DFT results

yttrium- and gadolinium-doped Pca2_1 Hf0.5Zr0.5O2 with the two dopants on 6.25% and 6.25% of the cation sites respectively and 3.12% of the O sites vacant for charge compensation, σ = 0, Hf14Zr14Y2Gd2O62 SQS (one configuration), homogeneous P reversal through P4_2/nmc by HSE06 on r²SCAN+rVV10 geometries (remark: not checked against measurements; the tetragonal structure is distorted; the reversed state isn't stable) → kinetic barrier to reach the tetragonal polymorph 25.6 meV per formula unit